{"compound": "4H-SiC", "space_group": "P6₃mc", "system": "C-on-Si antisite defect neighboring As substituting for Si (C_Si–As_Si), 4H polytype, charge +1, C1 symmetry, local vibrational mode: the highest of 6 found about its light atoms, mostly of atoms other than the defect's C, in a phonon gap", "method": "r²SCAN", "remark": "the defect has a further local mode, which wasn't calculated", "fractional contribution to the mode's kinetic energy from one C neighbor 1.67 Å from the defect C (top contributor of 2 such neighbors)": 0.15, "fractional contribution of a nearby carbon atom to the kinetic energy of the mode (greater of 2 such contributions)": 0.12, "E_kin(atom)/E_kin(mode) for one C at 1.69 Å from the defect C": 0.10, "E_kin(atom)/E_kin(mode) for one C at 1.68 Å from the defect C": 0.09, "fractional contribution to the mode kinetic energy from the lesser contributor of 2 carbon atoms 1.67 Å from the defect's carbon": 0.09, "mode kinetic energy fraction on the smaller contributor of 2 nearby C atoms": 0.02}